{"compound": "Zn2SnO4 (P4122) with Ta on 12.5% of the Zn sites (3.1×10²¹ cm⁻³)", "system": "periodic array of neutral dopants, site beside 6 O, at the undoped r2SCAN lattice, site symmetry 1, no spin-orbit coupling", "method": "r2SCAN", "remark": "not checked against measurements; its carriers are neither clearly free nor bound", "centroid of the lowest majority-spin Ta d-derived conduction-band level above the VBM [eV]": 3.19, "bottom of the lowest-lying majority-spin tantalum d band in the conduction band above the valence-band edge [eV]": 3.02, "maximum energy of the lowest majority-spin Ta d-like conduction-band resonance above E_VBM [eV]": 3.31, "lowest majority-spin Ta d-level occupancy in the CB [%]": 87, "Ta weight of the lowest majority-spin Ta d level in the conduction band [%]": 69}